Simulation summary

Task: estimate the PBEsol result for the band of the in-plane vibration of H bonded to three Mo (mixed with the up-and-down vibration of H bonded to three Mo; the higher in wavenumber of 2 such; one mode per cell) at the reacting site after the step NMe2* → MeN=CH2* + H* (earlier: NMe2 is adsorbed alone) on uncovered (110) face of molybdenum (1.1 nm² cell) (remark: not checked against measurements; the product may have lower forms).
Answer: IR intensity per cell with the field normal to the surface 0.3 km/mol